| crystal | system | functional | ground-state q_Bader(Ti) [e] | final-state Bader charge of Ti, including the core-hole charge [e] |
|---|---|---|---|---|
| fluorinated anatase TiO2 (101) with 5.2 terminal F per nm² plus 5.2 bridging F per nm² | surface Ti atom (bonded to 2 F and 4 O, and to O of the adsorbate; 1.5 Å below the adsorbate-free surface's top heavy atom) beside intact adsorbed MeOH, surface concentration Γ = 0.86 nm⁻² | r2SCAN on r2SCAN+rVV10 geometries | 2.38 | 2.17 |